First-principles data

- Hf3ZrGe4Sb4 (I4mm), P = 2 GPa: HISS density of electronic states g(E) within roughly 0.4 eV on either side of the Fermi level 0.257 states/eV per atom
- RbLiWO4 (I-4), uniaxial [001] strain of -2.4%: DFT (PBEsol) V/N 18.3 Å³ per atom
- InBiS2 (R-3m): AM05 second-order elastic constant C44 36.96 GPa, maximum zone-centre vibrational frequency of the computational cell 210.6 cm^-1, Poisson's ratio from the Hill-averaged bulk and shear moduli 0.266, vL (polycrystal) 3.483 km s⁻¹, aggregate shear-wave velocity VS 1.966 km s⁻¹, θD from the mean sound velocity 220.9 K
- SrHfIrAl (F-43m): r2SCAN meta-GGA orientationally averaged effective hole mass (harmonic average) 0.374 m0
- MnCo4Pd (P2/m): PET-OMat-S (machine-learned potential) B0 269 GPa
- PdPtSe2 (Pmmm): DFT (PBEsol) (remark: without LO-TO splitting) maximum zone-center phonon frequency (no LO-TO splitting) 279 cm^-1
- TaRuCoAl (P4mm): DFT (PBEsol) (ρλ)_ab 10.07 10⁻¹⁶ Ω m², Poisson's ratio from the Hill-averaged bulk and shear moduli 0.313, vL (polycrystal) 5.609 km s⁻¹, aggregate shear-wave velocity VS 2.929 km s⁻¹, θD from the mean sound velocity 408.3 K
- copper indium telluride (R3m): DFT-LDA formation energy from the elements -0.18 eV per atom [measured: CuInTe2 (I-42d): formation enthalpy = -0.2775 eV/atom]
- rubidium hexabromotellurate (I4/m): r2SCAN meta-GGA softest optical mode frequency at q = 0 (negative if unstable) 18.50 cm^-1
- Ba2VSbO6 (Fm-3m): DFT (PBEsol) V/N 13.1 Å³ per atom
- Cu2GaBTe4 (I-4), -1% uniaxial strain along [100]: HSE06 hybrid DFT calculated lowest direct bandgap 1.849 eV
- RbNaZnS2 (C2/c): HSE06 hybrid DFT calculated Eg 3.41 eV
- CdHg3Te4 (R3m), at 2 GPa: Stillinger-Weber (force field) (remark: without LO-TO splitting) maximum zone-center phonon frequency (no LO-TO splitting) 206 cm^-1
- Mg2Ga2O5 (R3m): HSE06 hybrid DFT (remark: doubtful) orientationally averaged effective hole mass (harmonic average) 2.463 m0
- SrY2F8 (C2/m): rev-vdW-DF2 me* 0.86 m0
- MnCuF6 (R-3), cell parameters taken from MnAgF6: r2SCAN meta-GGA average nearest-neighbour interatomic distance 1.850 Å, average nearest-neighbor distance at the 6-coordinate Cu site 2.010 Å
- Sc2PBi (P6_3/mmc), P = 1.5 GPa: r2SCAN meta-GGA V/N 22.2 Å³ per atom
- CoNi3Al2 (P2/m): AM05 calculated Eg 0.00 eV
- Li2MgSnTe4 (P2/m): PET-OMat-S (machine-learned potential) softest optical mode frequency at q = 0 (negative if unstable) 33.99 cm^-1
- Rh5Cu (P4/mmm), at 8 GPa: r2SCAN meta-GGA (remark: without LO-TO splitting) maximum zone-center phonon frequency (no LO-TO splitting) 270 cm^-1
- TiPt2Ni (P4/mmm): DFT-LDA formation energy from the elements -0.82 eV per atom
- HfTiN2S (I4mm): DFT (PBEsol) (remark: doubtful) static dielectric constant κ 34.1
- IrPtRh2 (P2/m): BLYP density of electronic states g(E) within roughly 0.4 eV on either side of the Fermi level 1.411 states/eV per atom
- CaMg2PAs (Cm): DFT (PBEsol) V/N 22.0 Å³ per atom
- CaB2S4 (Cccm): r2SCAN meta-GGA unit cell dimension a 5.179 Å, lattice parameter b 9.852 Å, c lattice constant 9.879 Å, volumetric mass density 2.503 g/cc, average nearest-neighbour interatomic distance 2.074 Å
- MgZnO2 (Pmn21): r2SCAN meta-GGA unit cell dimension a 3.261 Å, lattice parameter b 5.481 Å, c lattice constant 5.524 Å, volumetric mass density 4.093 g/cc, average nearest-neighbour interatomic distance 1.946 Å, minimum first-shell coordination distance d_min of Mg 1.945 Å
- magnesium sulfide (P4_2/mnm), P = 2 GPa: DD-r²SCANH calculated Eg 5.70 eV
- SrBi2ZrO6 (R3), P = 8 GPa: r2SCAN meta-GGA V/N 14.5 Å³ per atom
- CdZn3Se3Te (R3m): DFT (PBEsol) calculated Eg 0.76 eV
- SrBe2PAs (I4mm): r2SCAN meta-GGA me* 0.57 m0
- CsZn4BiAs2 (P4/mmm): HSE06 hybrid DFT softest optical mode frequency at q = 0 (negative if unstable) -41.65 cm^-1
- Au2P2SeS3 (P1): r²SCAN+D3(BJ) orientationally averaged effective hole mass (harmonic average) 0.737 m0, maximum zone-centre vibrational frequency of the computational cell 666.7 cm^-1, ΔE_mix vs. Cm AuPS2 and Cm AuPSe2 10.02 meV atom⁻¹